HSE06 hybrid DFT predicts that an atomically thin sheet of Mo3Nb2S7Se3 has a theoretical largest gap near EF of 1.296 eV and a theoretical energy gap between occupied and unoccupied states of 0.510 eV. DFT (PBEsol) gives ZnMgHg2Cd4Te8 [#1] a theoretical bandgap energy of 0.42 eV.